Computed values

Calculations on Ba3CrN3 (space group P6_3/m) (structure optimized with r2SCAN) with PBEsol + Boltzmann transport with a constant relaxation time (remark: the same calculation in r2SCAN missed its lab check on Hall coefficients for a constant mean free path; the structure isn't fully relaxed; a component's sign depends on the scattering that is assumed; so anisotropic that a polycrystal's value can lie far from the mean; numerically unsure, as it hardly conducts in one direction) yield an ordinary low-field Hall coefficient RH for B ∥ a at 295 K (negative for electrons) of 12.0 ×10⁻¹⁰ m³/C, a low-field ordinary RH (295 K, H ∥ c) of 537 ×10⁻¹⁰ m³/C and an orientationally averaged weak-field ordinary Hall coefficient at 295 K of 187 ×10⁻¹⁰ m³/C.
With dielectric-dependent range-separated hybrid r2SCAN, we obtain for substitutional Ti on the N site (Ti_N) in freestanding monolayer h-BN a stable charge state at midgap Fermi level of 0.00 e, a highest stable charge state of 2 e and a lowest stable charge state of -1 e.
With harmonic transition-state theory on rev-vdW-DF2, we obtain for the reaction Ti(CH2)(CH3)Cp2* → Ti(CH3)Cp2* + CH2* on Si-terminated C54-TiSi2(111) (remark: this method missed its lab check on barriers) a log10 of the rate constant of the forward reaction in s⁻¹ at 200 °C of 5.3, a log10 of the rate constant of the forward reaction in s⁻¹ at 300 °C of 6.6, a log10 of the rate constant of the forward reaction in s⁻¹ at 400 °C of 7.5 and a base-10 logarithm of the per-site reverse rate constant in s⁻¹ at 300 °C and unit coverages of 6.9.
With rev-vdW-DF2//r2SCAN+rVV10, we obtain for the reaction HfCp(OMe)3 → Hf(C5H5)(OMe)2* + OMe* (HfCp(OMe)3 = (cyclopentadienyl)trimethoxohafnium) on amorphous Ta2O5 with 4.7 OH per 100 Å² of surface (A = 1.27 nm² per cell) (remark: r2SCAN+rVV10 missed its lab check on barriers; crowded by its periodic images; one patch of a glass that a learned potential made; the saddle may be that of another motion; the slab has a lower form) an apparent barrier (transition state vs. separated reactants) of -1.39 eV.